Computed values

1. 1T-TiTe2: rVV10 ρ_calc 5.998 g cm⁻³, nearest-neighbor distance averaged over all atoms 2.801 angstrom, unit-cell edge length a 3.827 angstrom, length of lattice vector c 6.616 angstrom, Ti-site bond length averaged over the 6 nearest neighbours 2.801 angstrom [lab value: density = 6.28 g/cm³, a = 3.777, c = 6.498 Å (CdI2 type, X-ray diffraction)]
2. La6Al2NO (space group Fm-3m): HSE06 calculated band-gap energy 0.00 eV
3. KTe (space group Pbam), -0.8% biaxial strain in the (001) plane: r²SCAN strain energy per atom 0.497 meV per atom, direction-averaged in-plane stress σ_ip (positive for tension) -0.279 GPa
4. vanadium niobium carbide (VNbC) (space group R3m, no. 160): PBEsol volume 12.4 Å^3/atom